Simulation summary

| Formula | Case | Method | Remark | Quadrupole coupling C_Q of ¹⁷O [MHz] |
|---|---|---|---|---|
| a-InGaZnO4 (low density, 4.75 g/cc) | O atom (bonded to 2 In and 1 Zn at 1.95 to 2.09 Å), pristine structure from quench run 4 | HSE06 on r2SCAN geometries | such values missed their lab check; a learned potential made the glass | 5.70 |